Calculated properties

At the HSE06 on r2SCAN geometries level, an O atom (bonded to 2 In and 1 Zn at 1.99 to 2.11 Å) in amorphous InGaZnO4 of low density (5.24 g/cm³) (defect-free, quenched sample 3) (remark: such values missed their lab check; a learned potential made the glass) shows a ¹⁷O quadrupolar coupling constant C_Q of 3.52 MHz.